Computed values

DFT (r2SCAN) predicts that Cs2AgPbF6 (Fm-3m) has a lattice parameter along the a axis of 9.216 Å, a ρ_calc of 5.897 g/cm³ and a nearest-neighbor distance averaged over all atoms of 2.492 Å.
hybrid DFT (HSE06) predicts that tetragonal LuAg2GaS4 (I-4) has a lattice parameter along the a axis of 5.802 Å, a lattice constant c of 11.41 Å, a ρ_calc of 5.091 g/cm³ and a nearest-neighbor distance averaged over all atoms of 2.396 Å.
DFT (r2SCAN) gives orthorhombic In2Ga2As3Sb (Amm2) a lattice parameter along the a axis of 4.224 Å, a lattice constant b of 8.498 Å, a lattice constant c of 12.09 Å, a ρ_calc of 5.476 g/cm³, a nearest-neighbor distance averaged over all atoms of 2.551 Å and a mean bond length at the In site for 4-fold coordination of 2.674 Å.
DFT (r2SCAN) predicts that L21 FeCo2Ga has a lattice parameter along the a axis of 5.671 Å, a ρ_calc of 8.865 g/cm³ and a nearest-neighbor distance averaged over all atoms of 2.456 Å. Experiment gives it a = 5.737 Å (298 K).
DFT (r2SCAN) predicts that rhombohedral GaAlN2 (R3m) (-1% biaxial strain in the (10-10) plane) has a lattice parameter along the a axis of 3.142 Å, a lattice constant c of 30.43 Å, a ρ_calc of 4.816 g/cm³, a nearest-neighbor distance averaged over all atoms of 1.896 Å, a shortest N–neighbor distance in the first coordination shell of 1.871 Å and a distance from N to its farthest first-shell neighbor of 1.945 Å.
DFT (r2SCAN) gives Ru5Ni (P-6m2) (at 20 GPa) a lattice parameter along the a axis of 2.638 Å, a lattice constant c of 12.32 Å, a ρ_calc of 12.61 g/cm³, a nearest-neighbor distance averaged over all atoms of 2.539 Å, a shortest Ni–neighbor distance in the first coordination shell of 2.499 Å and a distance from Ni to its farthest first-shell neighbor of 2.638 Å.
rVV10 predicts that hexagonal MoVS2Se2 (P-6m2) has a lattice parameter along the a axis of 3.290 Å, a lattice constant c of 12.51 Å, a ρ_calc of 5.224 g/cm³ and a nearest-neighbor distance averaged over all atoms of 2.479 Å.
hybrid DFT (HSE06) predicts that rhombohedral Al5AsSb4 (R3m) (+1% uniaxial strain along [1-100]) has a lattice parameter along the a axis of 4.324 Å, a lattice constant c of 52.55 Å, a ρ_calc of 4.106 g/cm³, a nearest-neighbor distance averaged over all atoms of 2.607 Å, a shortest As–neighbor distance in the first coordination shell of 2.472 Å and a distance from As to its farthest first-shell neighbor of 2.596 Å.